{"compound": "Co4Pt3Pd2Ni", "space_group": "P4/mmm", "system": "(110) surface, 3.8 Å film", "method": "r2SCAN", "surface energy [J/m2]": 2.02}
{"compound": "Ca₂MgNi₂", "space_group": "Immm", "system": "(100) slab, 12.4 Å thick", "method": "PET-OMat-S (machine-learned potential)", "surface energy [J/m2]": 0.86}
{"compound": "Ba₂In", "space_group": "Pnma", "system": "(010) slab, 11.7 Å thick", "method": "r2SCAN", "surface energy [J/m2]": 0.45}
{"compound": "CaNbO₃", "space_group": "R3c", "system": "(112̄0) slab, 5.6 Å thick", "method": "r2SCAN+D3(BJ)-ATM", "surface energy [J/m2]": 1.44}
{"compound": "Fr₂TlRhF₆", "space_group": "Fm3̄m", "system": "(110) slab, 13.1 Å thick", "method": "HSE06", "surface energy [J/m2]": 0.23}
{"compound": "rock-salt lead telluride", "space_group": "Fm3̄m", "system": "(110) slab, 13.7 Å thick", "method": "r2SCAN+rVV10", "remark": "doubtful: it includes the strain energy of another functional's geometry", "surface energy [J/m2]": 0.43}
{"compound": "Rh4CoNi5", "space_group": "C2/m", "system": "(110) surface, 10.5 Å film", "method": "PBEsol", "surface energy [J/m2]": 2.80}
{"compound": "AgPbSeF", "space_group": "P4/nmm", "system": "(100) slab, 12.3 Å thick", "method": "PET-MAD-S 1.6 (machine-learned potential)", "surface energy [J/m2]": 0.45}
{"compound": "SrMg₂Au", "space_group": "Cmcm", "system": "(110) slab, 16.4 Å thick", "method": "PBEsol", "surface energy [J/m2]": 0.85}
{"compound": "ordered W₀.₈Mo₀.₂Si₂", "space_group": "C2/m", "system": "(001) slab, 14.8 Å thick", "method": "PBEsol", "surface energy [J/m2]": 2.44}
{"compound": "InHBr", "space_group": "C2/m", "system": "(110) surface, 12.7 Å film", "method": "sX-LDA", "remark": "doubtful: it includes the strain energy of another functional's geometry", "surface energy [J/m2]": 0.14}
{"compound": "Ag5Cu4", "space_group": "Fmmm", "system": "(010) surface, 4.0 Å film", "method": "HSE06", "remark": "doubtful: it includes the strain energy of another functional's geometry", "surface energy [J/m2]": 1.01}
{"compound": "Ni₂AuIn₄", "space_group": "R3̄m", "system": "(101̄1) slab, 7.2 Å thick", "method": "HSE12s", "remark": "doubtful: it includes the strain energy of another functional's geometry", "surface energy [J/m2]": 0.84}
{"compound": "YZrAs", "space_group": "I4/mmm", "system": "(100) surface, 8.1 Å film", "method": "HSE06", "remark": "doubtful: it includes the strain energy of another functional's geometry", "surface energy [J/m2]": 1.46}
{"compound": "Mg₃PdGa₂Al₃", "space_group": "P6̄2m", "system": "(101̄0) slab, 5.9 Å thick", "method": "r2SCAN", "surface energy [J/m2]": 1.05}
{"compound": "Sc₃BiTe₂", "space_group": "I4/mmm", "system": "(110) slab, 11.7 Å thick", "method": "r2SCAN", "surface energy [J/m2]": 0.34}
{"compound": "ordered K₀.₅Na₀.₅TlO", "space_group": "Cm", "system": "(010) slab, 3.5 Å thick", "method": "PBEsol", "surface energy [J/m2]": 0.33}
{"compound": "Nb8Ru", "space_group": "I4/mmm", "system": "(101) surface, 9.2 Å film", "method": "r2SCAN", "surface energy [J/m2]": 2.63}
{"compound": "ZrTiN", "space_group": "C2/m", "system": "(010) slab, 7.9 Å thick", "method": "PBEsol", "surface energy [J/m2]": 2.44}
{"compound": "Bi2O3", "space_group": "Pbcn", "system": "(010) surface, 5.2 Å film", "method": "MACE-MPA-0 (machine-learned potential)", "surface energy [J/m2]": 0.28}
{"compound": "YTaIr₂Sb₂", "space_group": "Pmn2₁", "system": "(110) slab, 12.0 Å thick", "method": "r2SCAN", "surface energy [J/m2]": 1.85}
{"compound": "Y5GaAl4", "space_group": "P4/mmm", "system": "(110) surface, 10.1 Å film", "method": "PBEsol", "surface energy [J/m2]": 1.21}
{"compound": "Ta₂WGe₆", "space_group": "C222", "system": "(001) slab, 20.1 Å thick", "method": "r2SCAN+SOC", "remark": "doubtful: it includes the strain energy of another functional's geometry", "surface energy [J/m2]": 1.56}
{"compound": "Ca2Pd6Si", "space_group": "R-3m", "system": "(0001) surface, 20.2 Å film", "method": "PBEsol", "surface energy [J/m2]": 1.39}